DFT results

[WC] RuRhCo2Ni (Cm) (remark: doubtful: it includes the strain energy of another functional's geometry): alloy formation enthalpy from the Cm parent compounds RuRhCo3 and RuRhNi3 = -2.400 meV/atom